Simulation summary

## amorphous lanthanum zirconium oxynitride (La0.5Zr0.5O1.167N0.389)
r2SCAN+rVV10 results
remark: a learned potential made the glass; this method failed its lab check; its conductivities tend to be low
Allen-Feldman thermal conductivity at room temperature: 0.775 W m⁻¹ K⁻¹
thermal diffusivity α at room temperature: 0.359 mm²/s

## amorphous Al0.59Sc0.34Hf0.07O1.54
r2SCAN+rVV10 results
remark: a learned potential made the glass; this method failed its lab check; its conductivities tend to be low
Allen-Feldman thermal conductivity at room temperature: 1.27 W m⁻¹ K⁻¹
thermal diffusivity α at room temperature: 0.499 mm²/s

## amorphous Ge0.39Te0.32As0.29
r2SCAN+rVV10 results
remark: a learned potential made the glass; this method failed its lab check; its conductivities tend to be low
Allen-Feldman thermal conductivity at room temperature: 0.173 W m⁻¹ K⁻¹
thermal diffusivity α at room temperature: 0.124 mm²/s

## amorphous Si0.52Li0.23B0.16La0.09O1.53
r2SCAN+rVV10 results
remark: a learned potential made the glass; this method failed its lab check; its conductivities tend to be low
Allen-Feldman thermal conductivity at room temperature: 0.764 W m⁻¹ K⁻¹
thermal diffusivity α at room temperature: 0.379 mm²/s

## amorphous Hf54Zr46 oxynitride with 50% N
r2SCAN+rVV10 results
remark: a learned potential made the glass; this method failed its lab check; its conductivities tend to be low
Allen-Feldman thermal conductivity at room temperature: 0.873 W m⁻¹ K⁻¹
thermal diffusivity α at room temperature: 0.358 mm²/s

## amorphous Si42Al23Zr23Sr12 oxynitride with 44% N
r2SCAN+rVV10 results
remark: a learned potential made the glass; this method failed its lab check; its conductivities tend to be low
Allen-Feldman thermal conductivity at room temperature: 0.853 W m⁻¹ K⁻¹
thermal diffusivity α at room temperature: 0.406 mm²/s

## amorphous silicon aluminum oxynitride (Si0.56Al0.44O1.55N0.153)
r2SCAN+rVV10 results
remark: a learned potential made the glass; this method failed its lab check; its conductivities tend to be low
Allen-Feldman thermal conductivity at room temperature: 1.05 W m⁻¹ K⁻¹
thermal diffusivity α at room temperature: 0.525 mm²/s

## amorphous Se0.46Ge0.31S0.23
r2SCAN+rVV10 results
remark: a learned potential made the glass; this method failed its lab check; its conductivities tend to be low
Allen-Feldman thermal conductivity at room temperature: 0.148 W m⁻¹ K⁻¹
thermal diffusivity α at room temperature: 0.120 mm²/s

## amorphous hafnium silicon aluminum oxynitride (Hf0.67Si0.28Al0.05O0.79N0.79)
r2SCAN+rVV10 results
remark: a learned potential made the glass; this method failed its lab check; its conductivities tend to be low
Allen-Feldman thermal conductivity at room temperature: 0.701 W m⁻¹ K⁻¹
thermal diffusivity α at room temperature: 0.305 mm²/s

## amorphous lanthanum hafnium oxynitride (La0.73Hf0.27O1.492N0.095)
r2SCAN+rVV10 results
remark: a learned potential made the glass; this method failed its lab check; its conductivities tend to be low
Allen-Feldman thermal conductivity at room temperature: 0.741 W m⁻¹ K⁻¹
thermal diffusivity α at room temperature: 0.344 mm²/s

## amorphous silicon-boron-nitrogen (11 at.% Si, 80 at.% B and 9 at.% N, ρ = 1.850 g/cm³)
r2SCAN+rVV10 results
remark: a learned potential made the glass; this method failed its lab check; its conductivities tend to be low
Allen-Feldman thermal conductivity at room temperature: 0.950 W m⁻¹ K⁻¹
thermal diffusivity α at room temperature: 0.487 mm²/s

## amorphous Al0.57Si0.36Ca0.07O1.65
r2SCAN+rVV10 results
remark: a learned potential made the glass; this method failed its lab check; its conductivities tend to be low
Allen-Feldman thermal conductivity at room temperature: 1.05 W m⁻¹ K⁻¹
thermal diffusivity α at room temperature: 0.510 mm²/s